{"formula": "VK₂Br₆", "case": "(111) film, about 12 Å thick (on the ordered crystal's own axes)", "xc": "HSE12s", "net magnetic moment [μB per atom]": 0.11}
{"formula": "BaPd6Si4", "sg": "P-6m2", "case": "As substituting for Si (8-fold site), 1 in 12", "xc": "optB88-vdW", "remark": "doubtful: it includes the strain energy of another functional's geometry", "substitution energy [eV]": 0.31}
{"formula": "Cu₂AuLa₂", "sg": "P4/mbm", "case": "neutral V_Au, 30-atom cell, from the pure elements", "xc": "PBEsol", "formation energy [eV]": 2.18}
{"formula": "Ba₂Rb₂AsSb", "sg": "P4mm", "xc": "r2SCAN", "volume [Å³ per atom]": 47.7}
{"formula": "L12 Pd₃Fe", "case": "Ru_Fe, 1 in 8", "xc": "HSE06", "remark": "doubtful", "net spin moment of the cell [μB]": 34.89}
{"formula": "Al₄GaAs₃Sb₂", "sg": "I4̄m2", "xc": "HSE06", "calculated widest gap near the Fermi level [eV]": 1.528, "calculated gap between filled and empty levels [eV]": 1.528}
{"formula": "IrFeV₆", "sg": "Pm3̄", "case": "Co_Fe, 1 in 4", "xc": "r²SCAN-L", "density of states within about 0.4 eV of the Fermi level [states/eV per atom]": 0.806}
{"formula": "(1 0 0)-oriented PtCo₂ surface", "sg": "Pnma", "case": "7.7 Å film", "xc": "PBEsol", "surface energy [J/m²]": 2.60}